* [Al(C₂H₅O₇P₂)(OH)(H₂O)₃]⁻ dissolved in water, octahedral, singlet, ligand bound by 2 phosphoryl O, protonated at alcohol O and phosphoryl O; ligand, in any protonation state: 1-hydroxyethane-1,1-diphosphonate: ωB97M-V/SMD//B3LYP-D4 with no outer waters lowest Wiberg bond order from Al to the ligand's phosphoryl O 0.44, highest Wiberg bond order from Al to the ligand's phosphoryl O 0.46, Al–OH Wiberg bond index 0.49, lowest Al–O(H2O) WBI 0.32, largest Wiberg index between aluminum and any aqua ligand 0.34